Simulation summary

[HSEsol] V5S8 (pentavanadium octasulfide) in C2/m, monoclinic, gallium substituting for sulfur (Ga_S) (site 2 of 3), 1 out of 16: near-Fermi-level density of states (DOS, window half-width ≈ 0.4 eV) = 0.021 states/eV per atom, spin polarization around the Fermi energy = 82.20 %, total spin moment per cell = 21 μB, largest local magnetic moment (spin contribution) = 2.305 μB
[MS0] Ca2GaGeAs in P21/m, Sb substituting for Ge, 1 in 6 (remark: doubtful: it includes the strain energy of another functional's geometry): substitution energy E_sub = -0.5 eV
[rev-vdW-DF2] W2S3Se in P2/m: V/N = 19 Å³ per atom
[r²SCAN] MgGa2Se2Te2 in P1, Al substituting for Mg, 1 in 5: lattice parameter a = 5.842 Å, cell length b = 5.972 Å, unit cell dimension c = 7.097 Å, doped-site bond distance d_avg, averaged over the 4 nearest neighbours = 2.538 Å, volume change per atom = -0.988 %